With r2SCAN+rVV10, we obtain for the band of the antisymmetric C-H stretch of CH3 bonded to N (the lower in wavenumber of 2 such; 2 modes per cell) at the reacting site before the step O-H* + (O)2Hf(C5H5)(NMe2)* → (O)3Hf(C5H5)* + HNMe2 (earlier: HfCp(NMe2)3 binds at O-H and loses NMe2 as HNMe2, then the grafted group loses NMe2 as HNMe2 to another O-H) on amorphous SiO$_{2}$ with 4.1 OH/nm² (cell covering 1.5 square nanometres) (remark: not checked against measurements; one small patch, and a learned potential made the glass) an infrared intensity (per cell, field normal to the surface) of 29 km/mol.